* HNMe2 adsorbed on bare β-Si3N4(10-10), associative (non-dissociative) adsorption at 0.76 nm⁻²: r2SCAN+rVV10 (remark: not checked against measurements; a bond of the surface opens) adsorbate binding energy E_b (more negative = stronger binding) -2.81 eV
* Si(OEt)4 adsorbed on hydroxylated β-Ga2O3(010), with 5.8 terminal OH and 5.8 bridging OH per nm², associative (non-dissociative) adsorption at 0.73 nm⁻²: ωB97M-V//r2SCAN+rVV10 (remark: not checked against measurements) adsorbate binding energy E_b (more negative = stronger binding) -1.23 eV
* SiMe3Cl adsorbed on hydroxylated α-Al2O3(1-102), with 4.1 terminal OH and 4.1 bridging OH per nm², associative (non-dissociative) adsorption at 0.82 nm⁻²: RPBE-D3//r2SCAN+rVV10 (remark: not checked against measurements; at best metastable, as a reacted form is lower in r2SCAN+rVV10) adsorbate binding energy E_b (more negative = stronger binding) -0.44 eV
* CoCp(CO)2 adsorbed on Si(110), with one H on each top Si atom, associative (non-dissociative) adsorption at 0.80 nm⁻²: r2SCAN+rVV10 (remark: not checked against measurements) adsorbate binding energy E_b (more negative = stronger binding) -0.42 eV